Calculated properties

1. α-cristobalite SiO2(101) slab with 4.9 single Si–OH groups per square nanometer of surface, reaction O-H* + SnMe4 → O-SnMe3* + CH4 (first ligand exchange), 1.63 nm² supercell: r2SCAN+rVV10 (remark: not checked against measurements) adsorption energy before reaction (negative if bound) -0.50 eV, reaction energy (from the separated reactants to the separated products) -1.30 eV, reaction energy (from the separated reactants to the adsorbed products, before desorption) -1.46 eV, desorption energy of the gaseous product 0.17 eV
2. otherwise H-covered 4H-SiC(0001), reaction H(g) + NH2* → NH* + H2(g) (abstraction by a radical) at a surface Si atom, a neighbouring Si bears H, 0.98 nm² cell: r2SCAN+rVV10 (remark: not checked against measurements) adsorption energy before reaction (negative if bound) -0.09 eV, reaction energy (from the separated reactants to the adsorbed products, before desorption) 0.25 eV, desorption energy of the gaseous product 0.04 eV
3. F-covered amorphous Al2O3 (7.2 F atoms/nm²), ligand transfer F* + HCOOH → HCOO* + HF, which hands HCOO to a top Al atom (originally bonded to 2 O and 2 F), 1.11 nm² surface cell: rev-vdW-DF2//r2SCAN+rVV10 (remark: not checked against measurements; one patch of a glass that a learned potential made; the surface is metastable, as it has a lower form) adsorption energy before reaction (negative if bound) -0.96 eV, reaction energy (from the separated reactants to the separated products, in the surface's lowest form found) -0.27 eV
4. slab of Ge(111) whose top-layer atoms are each capped with one H, etch step (*Ge)GeH2Cl + H2O(g) → *GeH + GeH2Cl(OH)(g) (H2O breaking the last Ge-Ge back bond), 1.25 nm² surface cell: RPBE//r2SCAN+rVV10 (remark: not checked against measurements) adsorption energy before reaction (negative if bound) 0.00 eV, reaction energy (from the separated reactants to the separated products) 0.13 eV, reaction energy (from the separated reactants to the adsorbed products, before desorption) 0.27 eV, desorption energy of the gaseous product -0.14 eV
5. hydroxylated m-HfO2(-111) (2.3 terminal OH, 2.3 bridging OH and 2.3 H2O nm⁻²), reaction O-H* + Hf(NEtMe)4 → O-Hf(NEtMe)3* + HNEtMe (first ligand exchange), 1.31 nm² supercell: r2SCAN+rVV10 (remark: not checked against measurements; includes a rearrangement of the surface; other bonds change too) adsorption energy before reaction (negative if bound) -1.56 eV
6. clean InN(0001)-(2×2) with In adatoms, reaction HCl(g) → Cl* + H* (dissociative adsorption; Cl goes to the In adatom and H to the In rest atom) at an adatom and the nearest rest atom (bare In and bare In), 1.30 nm² surface cell: rev-vdW-DF2//r2SCAN+rVV10 (remark: not checked against measurements; its electronic state is in doubt; the path was followed in a higher electronic state; the surface has already gained unpaired spins) adsorption energy before reaction (negative if bound) -0.23 eV
7. LiF(100), ligand transfer F* + CH3COCl → Cl* + CH3COF, which hands Cl to a top Li atom (originally bonded to 5 F), 1.18 nm² cell: RPBE//r2SCAN+rVV10 (remark: not checked against measurements) adsorption energy before reaction (negative if bound) 0.23 eV, reaction energy (from the separated reactants to the separated products) 0.33 eV, reaction energy (from the separated reactants to the adsorbed products, before desorption) 0.34 eV, desorption energy of the gaseous product -0.01 eV
8. hydroxylated rutile SnO2(110) at terminal and bridging OH coverages of 4.7 and 4.7 per nm², reaction O-SnMe3* + H2O → O-SnMe2(OH)* + CH4 (co-reactant's ligand exchange; following O-H* + SnMe4 → O-SnMe3* + CH4; the grafted Sn is bonded to one O of the surface), 1.29 nm² surface cell: RPBE//r2SCAN+rVV10 (remark: not checked against measurements; sensitive to the slab's thickness) adsorption energy before reaction (negative if bound) -0.27 eV
9. bare GaN(10-10), reaction H2 → H* + H* (dissociative adsorption), 0.99 nm² cell: ωB97M-V//r2SCAN+rVV10 (remark: not checked against measurements) adsorption energy before reaction (negative if bound) -0.19 eV, reaction energy (from the separated reactants to the product) -1.52 eV, reaction energy (from the separated reactants to the product, at the best site found) -2.01 eV
10. clean Si(100) p(2×2) with buckled dimers, reaction ZrCp(NMe2)3 → Zr(C5H5)(NMe2)2* + NMe2* (dissociative adsorption), 1.18 nm² supercell: r2SCAN+rVV10 (remark: not checked against measurements) adsorption energy before reaction (negative if bound) -3.67 eV, reaction energy (from the separated reactants to the product) -4.00 eV, reaction energy (from the separated reactants to the product, at the best site found) -5.11 eV
11. amorphous Si3N4 with 4.3 F and 4.3 NH per nm², etch step (*N)2SiF2 + ClF3(g) → (*N)SiF3 + *N(ClF2) (ClF3 breaking the Si-N back bond; once the site has reacted with 1 HF), at the Si that starts bonded to F at 1.58, F at 1.58, N at 1.72 and N at 1.74 Å, whose 1.72 Å bond breaks, 1.16 nm² cell: rev-vdW-DF2//r2SCAN+rVV10 (remark: not checked against measurements; one patch of a glass that a learned potential made; one site of one small amorphous model; the surface is metastable, as it has a lower form) adsorption energy before reaction (negative if bound) -0.65 eV, reaction energy (from the separated reactants to the product, at the best site found) -2.30 eV
12. Al(111) clean surface, reaction SiH3(NiPr2) → SiH3* + NiPr2* (dissociative adsorption), 1.10 nm² surface cell: rev-vdW-DF2//r2SCAN+rVV10 (remark: not checked against measurements) adsorption energy before reaction (negative if bound) -0.54 eV, reaction energy (from the separated reactants to the product) 0.13 eV, reaction energy (from the separated reactants to the product, at the best site found) -0.58 eV
13. Si0.5Ge0.5(100)-(2×1), with one Cl on each dimer atom, etch step H(g) → H (on the site's neighbour Ge), with the surface's Si-Ge parted (the first reaction of H• near the Si-Ge back bond of (*Ge)2SiCl2; once the site has reacted with 1 Cl2), near the site: one Ge that starts bonded to Si at 2.37, Si at 2.39, Si at 2.42 and Ge at 2.47 Å, 1.22 nm² cell: rev-vdW-DF2//r2SCAN+rVV10 (remark: not checked against measurements; includes the strain of a crowded layer; one random arrangement of the alloy) adsorption energy before reaction (negative if bound) -0.07 eV, reaction energy (from the separated reactants to the product) -1.20 eV
14. hexagonal La2O3(0001) hydroxylated to 10.0 OH/nm², reaction O-AlMeCl* + H2O → O-AlCl(OH)* + CH4 (co-reactant's ligand exchange; following O-H* + AlMe2Cl → O-AlMeCl* + CH4; the grafted Al is bonded to one O and one OH of the surface), 1.20 nm² surface cell: RPBE//r2SCAN+rVV10 (remark: not checked against measurements) adsorption energy before reaction (negative if bound) -0.28 eV, reaction energy (from the separated reactants to the separated products) -1.49 eV, reaction energy (from the separated reactants to the separated products, at the best site found) -1.53 eV, reaction energy (from the separated reactants to the adsorbed products, before desorption) -1.38 eV, desorption energy of the gaseous product -0.10 eV
15. surface-fluorinated bixbyite In2O3(111) (F coverage: 3.4 atoms/nm²), ligand transfer F* + SiCl3(CH3) → Cl* + SiFCl2(CH3), which hands Cl to a top In atom (originally bonded to 3 O and 3 F), 1.78 nm² surface cell: HSE06-D3(BJ)//r2SCAN+rVV10 (remark: not checked against measurements; the reagent may bind far more strongly at the surface's O) adsorption energy before reaction (negative if bound) -0.59 eV
16. clean InP (111)A substrate with the (2×2) surface structure, reaction Ga(CH3)3(g) → Ga(CH3)2* + CH3* (dissociative adsorption; Ga(CH3)2 goes to the P atom and CH3 to the In atom) at two bonded surface atoms (bare In and bare P), 1.80 nm² surface cell: HSE06-D3(BJ)//r2SCAN+rVV10 (remark: not checked against measurements) adsorption energy before reaction (negative if bound) -0.95 eV, reaction energy (from the separated reactants to the product) -1.53 eV
17. fivefold-coordinated site on GaF3(01-12), ligand transfer F* + SiCl(CH3)3 → Cl* + SiF(CH3)3, which hands Cl to a top Ga atom (originally bonded to 5 F), 2.01 nm² surface cell: ωB97M-V//r2SCAN+rVV10 (remark: not checked against measurements) adsorption energy before reaction (negative if bound) -1.22 eV, reaction energy (from the separated reactants to the adsorbed products, before desorption) -1.55 eV
18. Cu(100) clean surface, reaction N2H4 → NH2* + NH2* (dissociative adsorption), 1.01 nm² surface cell: r2SCAN+rVV10 (remark: not checked against measurements) adsorption energy before reaction (negative if bound) -1.22 eV, reaction energy (from the separated reactants to the product) -2.81 eV
19. (10-10) surface of AlN with one NH2 group on each outermost aluminum atom and one hydrogen atom on each outermost nitrogen atom, reaction N-H* + Si2Cl6 → N-Si(SiCl3)Cl2* + HCl (first ligand exchange; SiCl3 = trichlorosilyl), 0.93 nm² supercell: HSE06-D3(BJ)//r2SCAN+rVV10 (remark: not checked against measurements) adsorption energy before reaction (negative if bound) -1.69 eV, reaction energy (from the separated reactants to the separated products) -0.59 eV, reaction energy (from the separated reactants to the separated products, at the best site found) -0.86 eV, reaction energy (from the separated reactants to the adsorbed products, before desorption) -2.20 eV, desorption energy of the gaseous product 1.61 eV
20. zinc-blende ZnS(110) with 1 ML of H2S (one per surface Zn), one third dissociated to SH + H, reaction S-H* + InMe3 → S-InMe2* + CH4 (first ligand exchange), 1.22 nm² surface cell: HSE06-D3(BJ)//r2SCAN+rVV10 (remark: not checked against measurements) adsorption energy before reaction (negative if bound) -0.97 eV, reaction energy (from the separated reactants to the separated products) -2.74 eV, reaction energy (from the separated reactants to the adsorbed products, before desorption) -2.96 eV, desorption energy of the gaseous product 0.22 eV
21. NiCl2(10-14), ligand transfer Cl* + Hdmae → dmae* + HCl (dmae = 2-dimethylaminoethoxide), which hands dmae to a top Ni atom (originally bonded to 5 Cl), 1.44 nm² surface cell: HSE06-D3(BJ)//r2SCAN+rVV10 (remark: not checked against measurements) adsorption energy before reaction (negative if bound) -1.37 eV, reaction energy (from the separated reactants to the adsorbed products, before desorption) -0.55 eV, reaction energy (from the separated reactants to the separated products, in the surface's lowest form found) -0.53 eV
22. C(100)-(2×1) diamond surface bearing two F per surface dimer, one on each atom, etch step (*C)2(*CF)CF + HF(g) → (*C)2CF2 + *CHF (HF breaking the C-C dimer bond), 1.01 nm² surface cell: r2SCAN+rVV10 (remark: not checked against measurements) adsorption energy before reaction (negative if bound) -0.12 eV, reaction energy (from the separated reactants to the product) 5.40 eV
23. clean InAs(111)B-2×2, reaction Ga(CH3)3(g) → Ga(CH3)2* + CH3* (dissociative adsorption) at two atoms of one trimer (bare As and bare As), 1.92 nm² cell: RPBE//r2SCAN+rVV10 (remark: not checked against measurements) adsorption energy before reaction (negative if bound) 0.28 eV, reaction energy (from the separated reactants to the product, at the best site found) 0.18 eV
24. anatase TiO2(001) surface hydroxylated with 4.7 singly coordinated (terminal) OH per nm², reaction O-H* + Ti(C5Me5)(OMe)3 → O-Ti(OMe)3* + C5Me5H (first ligand exchange), 1.28 nm² surface cell: rev-vdW-DF2//r2SCAN+rVV10 (remark: not checked against measurements) adsorption energy before reaction (negative if bound) -1.21 eV, reaction energy (from the separated reactants to the separated products) -0.57 eV, reaction energy (from the separated reactants to the separated products, at the best site found) -1.12 eV, reaction energy (from the separated reactants to the adsorbed products, before desorption) -0.38 eV, desorption energy of the gaseous product -0.19 eV
25. (01-12) surface of α-AlF3 at its hexacoordinate site, ligand transfer F* + Al(C2H5)3 → C2H5* + AlF(C2H5)2, which hands C2H5 to a top Al atom (originally bonded to 6 F), 1.92 nm² surface cell: rev-vdW-DF2//r2SCAN+rVV10 (remark: not checked against measurements) adsorption energy before reaction (negative if bound) -1.60 eV, reaction energy (from the separated reactants to the adsorbed products, before desorption) -1.19 eV, reaction energy (from the separated reactants to the separated products, in the surface's lowest form found) -0.13 eV
26. CuCl(110), ligand transfer Cl* + Hhfac → hfac* + HCl, which hands hfac to a top Cu atom (originally bonded to 3 Cl), 1.60 nm² surface cell: HSE06-D3(BJ)//r2SCAN+rVV10 (remark: not checked against measurements; the whole slab distorted, so it may not be the real surface) adsorption energy before reaction (negative if bound) -0.70 eV, reaction energy (from the separated reactants to the separated products, in the surface's lowest form found) 1.02 eV
27. HfF4(100), ligand transfer F* + Al(CH3)3 → CH3* + AlF(CH3)2, which hands CH3 to a top Hf atom (originally bonded to 6 F; already with 2 CH3 in place of as many F), 1.52 nm² cell: RPBE//r2SCAN+rVV10 (remark: not checked against measurements) adsorption energy before reaction (negative if bound) 0.07 eV, reaction energy (from the separated reactants to the separated products, in the surface's lowest form found) 1.29 eV
28. amorphous Si2N2O with surface concentrations [NH2] = 1.7 nm⁻², [OH] = 3.4 nm⁻² and [NH] = 3.4 nm⁻², etch step (*N)(*O)2SiF + HCl(g) → (*O)2SiClF···*NH (HCl adding across the Si-N back bond), at the Si that starts bonded to F at 1.59, O at 1.62, O at 1.62 and N at 1.70 Å, 1.18 nm² cell: rev-vdW-DF2//r2SCAN+rVV10 (remark: not checked against measurements; a proton is already shared or passed in the adsorbed state; one patch of a glass that a learned potential made; one site of one small amorphous model; the surface is metastable, as it has a lower form) adsorption energy before reaction (negative if bound) -0.70 eV
29. MgF2(110), ligand transfer F* + Al(C2H5)3 → C2H5* + AlF(C2H5)2, which hands C2H5 to a top Mg atom (originally bonded to 5 F), 1.58 nm² surface cell: RPBE//r2SCAN+rVV10 (remark: not checked against measurements) adsorption energy before reaction (negative if bound) 0.13 eV, reaction energy (from the separated reactants to the separated products) 1.95 eV, reaction energy (from the separated reactants to the adsorbed products, before desorption) 0.91 eV, desorption energy of the gaseous product 1.04 eV, reaction energy (from the separated reactants to the separated products, in the surface's lowest form found) 1.68 eV
30. ScF3(100) (6-fold coordinated site), ligand transfer F* + AlCl(CH3)2 → Cl* + AlF(CH3)2, which hands Cl to a top Sc atom (originally bonded to 6 F), 1.62 nm² surface cell: r2SCAN+rVV10 (remark: not checked against measurements) adsorption energy before reaction (negative if bound) -2.36 eV, reaction energy (from the separated reactants to the separated products) -0.17 eV, reaction energy (from the separated reactants to the adsorbed products, before desorption) -2.74 eV, desorption energy of the gaseous product 2.56 eV
31. fluorinated wurtzite ZnO(10-10) with 11.9 F/nm², ligand transfer F* + TiBr4 → Br* + TiFBr3, which hands Br to a top Zn atom (originally bonded to 4 F and 1 O), 1.34 nm² surface cell: rev-vdW-DF2//r2SCAN+rVV10 (remark: not checked against measurements; a ligand has nearly transferred in the adsorbed state; the surface is metastable, as it has a lower form) adsorption energy before reaction (negative if bound) -0.98 eV
32. CaF2(111), ligand transfer F* + Sn(acac)2 → acac* + SnF(acac), which hands acac to a top Ca atom (originally bonded to 7 F), 1.52 nm² surface cell: r2SCAN+rVV10 (remark: not checked against measurements) adsorption energy before reaction (negative if bound) -1.14 eV, reaction energy (from the separated reactants to the separated products) 0.27 eV, reaction energy (from the separated reactants to the adsorbed products, before desorption) -1.19 eV, desorption energy of the gaseous product 1.46 eV